1. Ag1 Ga1 Ti2 in Fm-3m: N12-SX theoretical energy gap 0.00 eV
2. ordered WSe0.5STe0.5 in Cm, +1% [001] uniaxial strain: HSE12s theoretical energy gap 0.67 eV
3. Na4Be4AsP3 in I4mm, at 6 GPa: GW (G0W0@r2SCAN) theoretical energy gap 2.53 eV
4. ordered In0.5Al1.5NAs in Cm: optB88-vdW theoretical energy gap 0.00 eV
5. Al1 Ta1 Zn1 in P4/nmm: sX-LDA theoretical energy gap 0.00 eV
6. C2 Mo1 Nb2 Ta1 in P3m1: HSE06 theoretical energy gap 0.00 eV
7. La1 Lu1 O8 Ta2 in C2: DD-RSH-CAM theoretical energy gap 7.02 eV
8. B1 Ga1 N1 P1 in Pmc21, -3.6% [100] uniaxial strain, lateral dimensions fixed: r2SCAN theoretical energy gap 0.61 eV
9. Rb1 Rh1 S2 in R-3m: PBEsol theoretical energy gap 0.93 eV
10. Be1 Cd1 Se1 Te1 in Pmm2: PBEsol0 theoretical energy gap 2.41 eV
11. Cs2NaAsBr6 in Fm-3m: r2SCAN theoretical energy gap 2.74 eV
12. CdHg3ZnS5 in R3m: evGW@r2SCAN theoretical energy gap 0.85 eV
13. CdTl2SiSe4 in I-42m: DD-RSH-CAM+SOC theoretical energy gap 1.32 eV
14. Al1 Ta2 Zn1 in Amm2, +3% biaxial strain parallel to (001), zero out-of-plane strain: HSEsol theoretical energy gap 0.00 eV
15. I1 O6 Sc1 Sn1 in P312: r2SCAN theoretical energy gap 1.53 eV
16. Ir3 V1 in Pm-3m, under 6 GPa pressure: HSE06 theoretical energy gap 0.00 eV
17. Ca2 Hf2 O7 Sr1 in I4/mmm: HISS+SOC theoretical energy gap 5.97 eV
18. BaSiP2O8 in C2/m, at 1.5 GPa: evGW@r2SCAN theoretical energy gap 8.91 eV
19. AlSbO4 in P21/c, on the lattice of ScSbO4: mTASK theoretical energy gap 2.25 eV
20. ordered Ga0.25Al0.75Bi in P-4m2, in the unit cell of GaAl3Sb4: PBEsol theoretical energy gap 0.00 eV
21. ordered Cs0.5Rb0.5LiZnO2 in C222, +1% [001] uniaxial strain: HSE06 theoretical energy gap 3.98 eV
22. Ba1 Ni1 Zn1 in P-6m2: HSEsol theoretical energy gap 0.00 eV
23. InAlN2 in Pmn21, +1.6% uniaxial strain along [010], other dimensions held: optB86b-vdW theoretical energy gap 1.00 eV [observed: Al0.5In0.5N (alloy, wurtzite, P63mc): optical gap 2.56 eV (film, sputtered on sapphire, degenerate n-type 10^20-10^21 cm-3, Burstein-Moss shifted)]
24. Ag1 Nb5 in Cmmm: SG4 theoretical energy gap 0.00 eV
25. BaCuBiSe3 in P21/m: HSE06 theoretical energy gap 1.58 eV
26. Ag3TiF7 in R3m, +2% uniaxial strain along [11-20]: r2SCAN+rVV10 theoretical energy gap 1.87 eV
27. Al1 Ga2 P1 Sb2 in P3m1: mTASK theoretical energy gap 1.44 eV
28. Ga2 S2 Te1 in Cc, -1.5% [100] uniaxial strain: evGW0@PBEsol theoretical energy gap 2.94 eV
29. Ag1 Ga1 Y2 in Fm-3m: r2SCAN theoretical energy gap 0.00 eV
30. Cu1 Mg2 Pt1 in Cmmm, in the unit cell of Mg2PtPd: r2SCAN theoretical energy gap 0.00 eV
31. ordered LiMg0.5Zn0.5N in R3m: DSH theoretical energy gap 3.15 eV
32. ordered MgSe0.5Te0.5 in R3m: r2SCAN theoretical energy gap 2.37 eV